fluorine interstitial in the subsurface region of W(110), 10.5 F/nm² adlayer (6 per cell), weakest-bound atom placed in its most stable position 2.15 to 4.3 Å beneath the surface, all others adsorbed by r2SCAN+rVV10 on rescaled rev-vdW-DF2 geometries (remark: the same calculation in rev-vdW-DF2 missed its lab check on pure metals) → relative energy vs. surface F 6.46 eV
subsurface F_i at the Ni-terminated δ-Ni2Si(100) surface, b < a < c, F adlayer at 5.7 nm⁻² (3/cell), most weakly held adatom, most stable site in the 2.15–4.3 Å depth range, coadsorbed atoms left on the surface by BEEF-vdW on rescaled rev-vdW-DF2 geometries (remark: the same calculation in rev-vdW-DF2 missed its lab check on pure metals; metastable, as a structure with a displaced host atom lies over 1 eV lower) → relative energy vs. surface F 4.39 eV
subsurface interstitial F under the Si-terminated hexagonal MoSi2(10-11) surface, the most weakly bound atom of an adsorbed layer of 5.6 F atoms/nm² (4 per cell), with the others left on the surface, most stable site 2.15 to 4.3 Å deep by rev-vdW-DF2 (remark: this method missed its lab check on pure metals; metastable, as a structure with a displaced host atom lies lower) → relative energy vs. surface F 4.86 eV